First-principles data

ZrC [Fm-3m, #225], tensile loading in the [111] direction, uniaxial stress state
functional: r2SCAN
remark: past the first instability in r2SCAN
volumetric strain at a tensile strain of 32.5%: 22.1 %
volumetric strain at a tensile strain of 35%: 23.5 %
volumetric strain at a tensile strain of 37.5%: 24.8 %
volumetric strain at a tensile strain of 40%: 25.3 %

Mo [Im-3m, #229], ordered alloy with tellurium at a site fraction x = 1/16 on the molybdenum sublattice, neutral Mo15Te supercell, space group Pm-3m, uniaxial tension along [100], transverse stresses relaxed
functional: r2SCAN
volumetric strain at a tensile strain of 13.4%: 4.5 %
volumetric strain at a tensile strain of 15%: 4.7 %
volumetric strain at a tensile strain of 17.5%: 4.5 %

Rh2Si [Pnma, #62], isostructural with Co2Si, axes chosen so that b < a < c, pulled parallel to [010], only the axial stress nonzero
functional: r2SCAN
remark: past the first instability in r2SCAN
volumetric strain at a tensile strain of 20%: 6.2 %

InAs [F-43m, #216], tensile loading in the [221] direction, uniaxial stress state
functional: r2SCAN
volumetric strain at a tensile strain of 15%: 6.8 %
volumetric strain at a tensile strain of 17.5%: 7.6 %
volumetric strain at a tensile strain of 20%: 8.2 %
volumetric strain at a tensile strain of 22.5%: 8.7 %
volumetric strain at a tensile strain of 25%: 11.5 %

ZrN [Fm-3m, #225], [1-10] shear on (110) at fixed hydrostatic p = 8 GPa, other σij relaxed, σ and ε taken with respect to the unsheared state at p
functional: r2SCAN
volume strain εV under 1.4% applied shear strain: 0.0 %
volume strain εV under 3.5% applied shear strain: 0.2 %
volume strain εV under 7% applied shear strain: 0.8 %
volume strain εV under 10.5% applied shear strain: 1.7 %

Ru [Fm-3m], in shear on (111) along [-1-12], other stresses relaxed
functional: r2SCAN
remark: past the first instability in r2SCAN
volume strain εV under 28% applied shear strain: 3.9 %

RhAl [Pm-3m, #221], tensile loading in the [111] direction, uniaxial stress state
functional: r2SCAN
volumetric strain at a tensile strain of 1%: 0.5 %
volumetric strain at a tensile strain of 2.5%: 1.2 %
volumetric strain at a tensile strain of 5%: 2.4 %
volumetric strain at a tensile strain of 7.5%: 3.5 %
volumetric strain at a tensile strain of 10%: 4.6 %
volumetric strain at a tensile strain of 12.5%: 5.7 %

BaZrO3 [Pm-3m, #221], cubic perovskite structure, stretched along [111] with the remaining stresses relaxed to zero
functional: r2SCAN
volumetric strain at a tensile strain of 1%: 0.5 %
volumetric strain at a tensile strain of 2.5%: 1.2 %
volumetric strain at a tensile strain of 5%: 2.4 %